a mean-field microkinetic model on optB88-vdW//rev-vdW-DF2 (worse than guessing on published processes) run on thermal ALD of Ir on Ir(100) from Ir(acac)3, then B2H6, doses: 10 Pa for 2 s then 100 Pa for 10 s, with 5 s purges, acac: acetylacetonate (remark: this model missed its lab check; the model has no sink for the precursor's carbon, so any that stays limits growth; saturation is unsure, as dense layers rebuild the surface; no growth of Ir, with solid B2O3 favoured; that may be false, as this functional puts deposition too far uphill) finished: net growth per cycle of iridium at a deposition temperature of 100 °C = 0.00 atoms/nm²